Q: What does optB86b-vdW on r2SCAN geometries give for vacancy-mediated Sc diffusion in tetragonal Ti2N (dititanium nitride) (P42/mnm, #136) (replacing titanium, with a titanium-site vacancy as its partner) (remark: not checked against measurements; activation energies built on it missed their lab check)?
A: The migration barrier (in all three dimensions) is 2.27 eV and the top of the highest hop in which the guest moves (above the lowest guest-vacancy pair) is 1.57 eV.

Task: estimate the rev-vdW-DF2 result for CHOH on Mo(110) with 2.9 preadsorbed (CH3)3CN per nm² (lateral cell area: 1.75 nm²) (remark: this method missed its lab check on clean surfaces).
Answer: formation energy (against CH4(g), H2O(g) and H2(g)) 1.18 eV

Q: What does PBEsol on HSE06 geometries give for an N vacancy (charge -1; 4.0 Å into the Al0.25Ga0.75N from the interface at the Ga face (0001) of Al0.25Ga0.75N; nearest its centre are Al at 1.8 Å, Ga at 1.8 Å and Ga at 1.9 Å) in a stack of Al2O3 on Al0.25Ga0.75N(0001) (remark: atoms' shifts narrowly missed their lab check; one small model of the interface; the glass has partly ordered)?
A: The initial-state Al 2p binding-energy shift caused by the defect (one atom 1.8 Å from the defect's centre) is 0.07 eV, the initial-state Ga 2p binding-energy shift caused by the defect (one atom 1.8 Å from the defect's centre) is -0.52 eV, the initial-state Ga 2p binding-energy shift caused by the defect (one atom 1.9 Å from the defect's centre) is -0.68 eV, the initial-state Al 2p binding-energy shift caused by the defect (one atom 1.9 Å from the defect's centre) is -0.05 eV, the initial-state N 1s binding-energy shift caused by the defect (mean over 2 atoms 3.0 Å from the defect's centre) is -0.08 eV and the initial-state N 1s binding-energy shift caused by the defect (one atom 3.1 Å from the defect's centre, the lower in value of 2 sorts there) is -0.43 eV.

Task: estimate the PBEsol ΔSCF on r2SCAN geometries result for a Si atom (bonded to 2 O at 1.62 to 1.63 Å and 2 Pt at 2.29 to 2.33 Å; 2.1 Å into the amorphous SiO2 from the electrode's outer plane) in a stack of pair of Pt(111) electrodes separated by amorphous SiO2 (remark: atoms' shifts narrowly missed their lab check; one small model of the interface; the stack has a lower, rebuilt form; the shift's zero is unsure by a few tenths of an eV; the frozen core made Si's shifts 12% too large in test molecules).
Answer: core-level Si 2p binding-energy shift (relative to the mean line 3 to 5.5 Å from the metal in the amorphous SiO2) -1.48 eV, initial-state part of the Si 2p shift (relative to the mean line 3 to 5.5 Å from the metal in the amorphous SiO2) -0.02 eV and final-state (screening) part of the Si 2p shift (relative to the mean line 3 to 5.5 Å from the metal in the amorphous SiO2) -1.46 eV

Task: estimate the DFT (r2SCAN) result for an O atom (bonded to 2 In and 2 Ga at 2.06 to 2.23 Å) in amorphous In-Ga oxide (In:Ga = 1:2) (defect-free, quenched sample 5) (remark: such values missed their lab check; a learned potential made the glass).
Answer: quadrupole coupling C_Q of ¹⁷O 2.44 MHz and field-gradient asymmetry η 0.42

Q: What does r2SCAN+rVV10 give for a surface Ti atom (bonded to 6 Si, and to C of the adsorbate; 0.1 Å below the adsorbate-free surface's top heavy atom; one of 2 alike) beside reacted CF (split into C (on Si and Ti) and F (on Ti)) on bare TiSi2 (001) substrate (C54 phase) (coverage 0.64 × 10¹⁴ cm⁻²) (remark: the thin slab distorts; the surface is metastable, as it has a lower form; other products may be lower)?
A: The shortest bond length Ti-Si is 2.53 Å, the longest bond length Ti-Si is 2.85 Å and the bond length Ti-C (to the adsorbate) is 2.25 Å.

Task: estimate the optB88-vdW//rev-vdW-DF2 result for Ta(ads) on Al3Ta(110) (Al termination, F precoverage 8.6 nm⁻²) (lateral cell area: 1.4 nm²) (remark: the same calculation in rev-vdW-DF2 missed its lab check on clean surfaces; the surface itself rearranges).
Answer: formation energy (against Ta(s)) 1.55 eV and change in adsorption energy from the clean surface (positive if weaker) -0.59 eV

Task: estimate the r2SCAN+rVV10 result for the reaction Si-H* + Zr(NEtMe)4 → Si-NEtMe* + ZrH(NEtMe)3 (ligand's swap with surface hydrogen) on H/Si(100)-(2×1) with one H at each end of every dimer (lateral cell size 1.18 nm²) (remark: its k-points omit Γ, so the gap may be too wide).
Answer: highest occupied level of the slab (before the step, relative to vacuum) -5.25 eV, lowest unoccupied level of the slab (before the step, relative to vacuum) -3.56 eV, highest occupied level of the slab (after the step, with any gaseous product gone, relative to vacuum) -4.79 eV and lowest unoccupied level of the slab (after the step, with any gaseous product gone, relative to vacuum) -3.24 eV

Task: estimate the RPBE on rescaled r2SCAN geometries result for phosphorus trapped by the aluminum vacancy in cubic Mo3Al (Pm-3n, #223) (P uptake from PH3 with H2 evolution, at a site bordered by 12 Mo, counting the cost of creating the vacancy by moving one Al to its elemental phase) (remark: not checked against measurements).
Answer: solution energy (without zero-point energy) 0.36 eV and solution energy (with zero-point energy from r2SCAN) 0.17 eV

Task: estimate the r2SCAN on r2SCAN+rVV10 geometries result for a C atom (bonded to 3 H and C; C-C 1.52 Å) of intact adsorbed Ru(EtCp)2 on HfO2 (amorphous, 6.7 surface F per nm²) (coverage 0.84 × 10¹⁴ cm⁻²) (remark: one small patch, and a learned potential made the glass; the surface is metastable, as it has a lower form).
Answer: Bader charge of C (ground state) 0.03 e, Bader charge of C (with the core hole, counting its charge) -1.09 e and adsorbate's gain of Bader electrons with the core hole (which overstates the charge transfer) 0.06

Q: What does hybrid DFT (HSE06) give for an interstitial C defect in the near-interface region of an Al2O3/4H-SiC(0001) stack (interface 1 between 4H-SiC (Si face, (0001)) and amorphous Al2O3, 1.1 Å into the Al2O3, bonded to 1 Al + 2 O at charge +2, to 3 Al + 1 O at charge -2) (remark: one site in one model; includes a wider rearrangement of the stack; this method missed its lab check)?
A: The transition level above valence band of amorphous Al2O3 (+1/0) is 3.29 eV and the transition level below conduction band of amorphous Al2O3 (+1/0) is 2.15 eV.

Task: estimate the RPBE ΔSCF on r2SCAN+rVV10 geometries result for a Cl atom (in Cl3Mo; bonded to Mo, and to Cu of the surface; one of 2 alike) of the adsorbed product of the step MoCl4* → MoCl3* + Cl* (earlier: MoCl5 dissociates at its bond to Cl) on bare Cu(111) slab (coverage 1.14 × 10¹⁴ cm⁻²) (remark: its lab check passed, but had no case like this; the product may have lower forms).
Answer: core-level Cl 2p3/2 binding energy (from the Fermi level, calibrated to one measured line) 198.49 eV

Q: What does hybrid DFT (HSE06) give for an O-vacancy defect close to the Al2O3-on-GaAs(001) interface (GaAs termination: Ga) (4.7 Å into the amorphous Al2O3 from interface 2, the lower cation-terminated (001) face of GaAs against Al2O3, at a site bonded to 4 Al) (remark: one site in one model)?
A: The net spin moment (charge state +2) is 0.00 μB and the shortest distance across the vacancy, Al-Al (charge state +2) is 3.23 Å.

Q: What does DFT (PBEsol) give for the band of the symmetric Ru-N stretch of N bonded to C and three Ru (mixed with the motion of the slab's own bonds; one mode per cell) at the reacting site after the step NMe2* → NMe* + CH3* (earlier: NMe2 is adsorbed alone) on bare ruthenium (0001) substrate (A_cell = 1.0 nm²) (remark: not checked against measurements; the product may have lower forms)?
A: The infrared intensity (per cell, field normal to the surface) is 0.0 km/mol.

Task: estimate the PBEsol (partly with r2SCAN force constants) + T-matrix and Boltzmann transport result for a Co substitutional on Al in wurtzite aluminum nitride (+2 charge state, 1 × 10²⁰ defects per cm³, excluding phonon scattering by free carriers) (remark: the same calculation in r2SCAN missed its lab check on dopants that give free carriers; the defect's scattering is probably a little low; from a small supercell, whose images affect the defect strongly).
Answer: mean phonon-defect scattering rate from the force-constant change alone (2 THz) 0.18 ns⁻¹, mean phonon-defect scattering rate from the force-constant change alone (3 THz) 0.94 ns⁻¹, mean phonon-defect scattering rate from the force-constant change alone (4 THz) 3.1 ns⁻¹, mean phonon-defect scattering rate from the force-constant change alone (6 THz) 22 ns⁻¹, mean phonon-defect scattering rate from the force-constant change alone (8 THz) 69 ns⁻¹ and mean phonon-defect scattering rate from the force-constant change alone (12 THz) 120 ns⁻¹

Q: What does rev-vdW-DF2//r2SCAN+rVV10 give for the removal of one surface atom as NiF2(g) on initially bare NiAl(110), after adsorbing 17.3 F per nm² (0.92 nm² cell) (remark: not checked against measurements; a rebuilt layer, which a real surface needn't reach; an upper bound)?
A: The removal energy (at the easiest site found, with any ligands taken from the surface) is 7.39 eV.

Task: estimate the HSE06 on r2SCAN geometries result for tetragonal TiO2 (titanium dioxide) (P42/mnm, #136) (rutile-type, (110)[001] shear, all other stress components relaxed) (remark: past the first instability in r2SCAN; on a coarse k-mesh that may miss the band edges).
Answer: band gap (at r2SCAN's highest stress) 2.92 eV

Q: What does HSE06 on r2SCAN geometries give for an O atom (bonded to 2 Ga and 1 Zn; 3.10 Å from the defect) at interstitial H (charge +1; as a hydroxyl; nearest metals Ga at 2.4 Å, Zn at 2.6 Å, Zn at 2.9 Å, Ga at 3.2 Å and Zn at 3.2 Å) in amorphous Ga-Zn oxide (Ga:Zn = 1:1) (remark: such values missed their lab check; a learned potential made the glass; includes a lasting rearrangement of the glass)?
A: The quadrupole coupling C_Q of ¹⁷O is 5.73 MHz.

Task: estimate the detailed balance with unit sticking on r2SCAN+rVV10//rev-vdW-DF2 result for adsorbed Co(CO)3(NO) on Co/Si-terminated CoSi2(110) (remark: the same calculation in rev-vdW-DF2 missed its lab check on binding energies; a bond is so stretched that an adsorbate may be little more than its pieces; a ligand is bound by another atom than usual).
Answer: log10 of the desorption rate constant in s⁻¹ (200 °C) -10.4, log10 of the desorption rate constant in s⁻¹ (300 °C) -5.3 and log10 of the desorption rate constant in s⁻¹ (400 °C) -1.7

Task: estimate the transition-state theory on RPBE-D3(0) on r2SCAN+rVV10 geometries result for one F atom on suspended monolayer hexagonal BN with a 21.8° tilt boundary composed of pentagon and heptagon rings that has B–B bonds (side-asymmetric relaxed defect, upper side defined by convention) (remark: not checked against measurements; bonds of the sheet break open; rough, by a factor of ten or more; no tunnelling).
Answer: log10 of the rate of crossing the barrier through the sheet in s⁻¹ (from where it lands from above, 25 °C) -46.9 and log10 of the rate of crossing the barrier through the sheet in s⁻¹ (from where it lands from above, 400 °C) -13.9

Q: What does r2SCAN+rVV10 give for the band of the bend of IrH bonded to 9 Ir and Si (the higher in wavenumber of 2 such; one mode per cell) at the reacting site before the step SiH2Cl* → SiH2* + Cl* (earlier: SiH2Cl2 dissociates at its bond to Cl) on bare iridium (111) substrate (A_cell = 1.0 nm²) (remark: such values missed their lab check in r2SCAN+rVV10; one H had left the Si atom beforehand, which the equation doesn't show)?
A: The harmonic wavenumber is 435 cm-1 and the harmonic wavenumber with D in place of H is 327 cm-1.

Q: What does optB88-vdW//rev-vdW-DF2 give for CH3CHCHC(CH3)O adsorbed on Al/Cu-terminated η2-CuAl (001) (b < c < a axis convention) (remark: the same calculation in rev-vdW-DF2 missed its lab check)?
A: The adsorption energy (negative if bound) is -2.98 eV and the formation energy (against CH4(g), H2O(g) and H2(g)) is 2.33 eV.

Task: estimate the DFT (r2SCAN) result for an O atom (bonded to 1 In and 2 Ga; 2.29 Å from the defect) at interstitial H (charge -1; as a hydroxyl; nearest metals Ga at 2.4 Å, Ga at 2.7 Å, In at 2.7 Å, Ga at 2.8 Å and In at 3.2 Å) in a-In-Ga-O (cation ratio In:Ga = 1:5) (remark: such values missed their lab check; a learned potential made the glass; it may ionize in a larger cell; metals trap two of the electrons, and in HSE06 such forms are almost never as stable as charge +1).
Answer: quadrupole coupling C_Q of ¹⁷O 4.63 MHz and field-gradient asymmetry η 0.51

Task: estimate the rev-vdW-DF2 result for Nb in place of one Si atom 4.2 Å below the Si-terminated TaSi2(10-12) surface.
Answer: height of Nb above the clean surface's top atoms -3.99 Å, displacement of Nb from the lattice site 0.25 Å, distance from Nb to the nearest Si 2.66 Å, distance from Nb to the nearest Ta 2.70 Å, Bader charge of Nb 0.56 e and largest displacement of a host atom 0.27 Å